Calculated properties

CsSbTe2 (R3m) was studied in PET-OMat-S (machine-learned potential), where its frequency of the lowest Γ-point optical mode (negative values denote imaginary frequencies) equals 41.94 cm-1.
Within rev-vdW-DF2, Cl6InSc (C2) is found to have a frequency of the lowest Γ-point optical mode (negative values denote imaginary frequencies) of 73.05 cm-1.
HgNa4P2 (R-3m) (uniaxial strain ∥ [0001]: -1.5%) was studied in GGA-PBEsol, where its frequency of the lowest Γ-point optical mode (negative values denote imaginary frequencies) equals 37.15 cm-1.
AuK2Rb3Sb2 (R-3m) was studied in PET-OMAD-S (machine-learned potential), where its frequency of the lowest Γ-point optical mode (negative values denote imaginary frequencies) equals 36.01 cm-1.
AlNi2Sc3 (P4/mmm) was studied in PET-OMat-S (machine-learned potential), where its frequency of the lowest Γ-point optical mode (negative values denote imaginary frequencies) equals 101.6 cm-1.
Within PET-OMat-S (machine-learned potential), VNi2Si3 (R3m) is found to have a frequency of the lowest Γ-point optical mode (negative values denote imaginary frequencies) of 115.2 cm-1.
Within PET-OMat-S (machine-learned potential), Al2AsGa2Sb3 (P3m1) is found to have a frequency of the lowest Γ-point optical mode (negative values denote imaginary frequencies) of 37.93 cm-1.
MnNiO8Te2 (P-3m1) was studied in GGA-PBEsol, where its frequency of the lowest Γ-point optical mode (negative values denote imaginary frequencies) equals 83.66 cm-1.
C20H20F6O4PS12 (P-1) (under 1.5 GPa) was studied in r²SCAN+D3(BJ), where its frequency of the lowest Γ-point optical mode (negative values denote imaginary frequencies) equals 39.74 cm-1.
Within SevenNet-0 (machine-learned potential), O9Sc2Sr3Zr (P-3m1) is found to have a frequency of the lowest Γ-point optical mode (negative values denote imaginary frequencies) of -132.7 cm-1.
lanthanum zirconate (La2Zr2O7) (P21) was studied in r²SCAN, where its frequency of the lowest Γ-point optical mode (negative values denote imaginary frequencies) equals 50.37 cm-1, its mean high-frequency relative permittivity equals 4.447 and its static refractive index n(0) averaged over directions equals 2.109.
ordered Hg0.5Zn0.5Te (P63mc) was studied in GGA-PBEsol, where its frequency of the lowest Γ-point optical mode (negative values denote imaginary frequencies) equals 19.47 cm-1.